DFT results

Formula & Symmetry & System & Method & Result \\
\hline
aluminum nitride (AlN) & P6$_3$mc & ordered B-for-Al substitution (1 per 8 Al sites), wurtzite-type, uncharged Al$_7$BN$_8$ cell in space group P3m1, [0001] tensile loading with all other stresses relaxed to zero & r2SCAN & σ$_{true}$ (tension, ε = 1%) 3.67 GPa; σ$_{true}$ (tension, ε = 2.5%) 9.35 GPa; σ$_{true}$ (tension, ε = 5%) 18.6 GPa; σ$_{true}$ (tension, ε = 6.2%) 22.7 GPa; σ$_{true}$ (tension, ε = 7.5%) 26.4 GPa; σ$_{true}$ (tension, ε = 8.1%) 27.7 GPa \\
cubic silicon (Si) & Fd$\bar{3}$m & strained along the (100) plane normal, no lateral cell relaxation & r2SCAN & σ$_{true}$ (tension, ε = 18%) 24.1 GPa; σ$_{true}$ (tension, ε = 21%) 26.6 GPa; σ$_{true}$ (tension, ε = 24%) 28.4 GPa; σ$_{true}$ (tension, ε = 27%) 29.5 GPa; σ$_{true}$ (tension, ε = 30%) 30.0 GPa; σ$_{true}$ (tension, ε = 33%) 30.0 GPa \\